Simulation summary

free-standing (100) slab of polar orthorhombic (Pca21) HfO$_{2}$ with 6 cation layers, polar axis c, 1×2 cell, bare, doped with 1 N for O and 1 F for O per 51 Å² cell, dopants in the outermost cation layer by r2SCAN+rVV10 (remark: this method missed its lab check; the doped film is only metastable with the dopants in the middle) => segregation energy from the film's middle (negative if favorable) -0.930 eV per N
free-standing (010) slab of polar orthorhombic (Pca21) Hf$_{0.5}$Zr$_{0.5}$O$_{2}$ with 6 cation layers, polar axis c, Hf and Zr in alternate planes, 2×1 cell, bare, doped with 2 N for O and 1 O vacancy per 53 Å² cell, dopants in the outermost cation layer by PBEsol on r2SCAN+rVV10 geometries (remark: the same calculation in r2SCAN+rVV10 missed its lab check; the doped film is only metastable with the dopants in the middle; includes a rearrangement of a face with the dopants in the middle) => segregation energy from the film's middle (negative if favorable) -0.092 eV per N